First-principles data

compound; symmetry; case; theory; atomic volume [Å³/atom]
Nd₂NiSi₃; No. 187; -; PBEsol; 18.9
ordered Ge₀.₄Si₀.₆; No. 12; biaxially strained by -2% in the (001) plane; PET-MAD-S 1.6 (machine-learned potential); 20.6
ZrCr3N4; Cmmm; at 3 GPa; CHGNet 0.3.0 (machine-learned potential); 9.5
ordered Cd₀.₅Zn₀.₅Te; No. 156; -; PBEsol; 30.8
MnCo2Ge; Fm-3m; -; PBE; 11.8
Hf₃N₂S₃; No. 189; -; PBEsol; 15.4
ordered Ge₀.₇₅Si₀.₂₅O₂; No. 12; -0.8% strain applied along the [001] axis; rigid-ion Morse (force field); 9.1
ordered Ge₀.₇₅Si₀.₂₅; No. 156; -1% strain applied along the [0001] axis; GFN1-xTB (tight binding); 23.6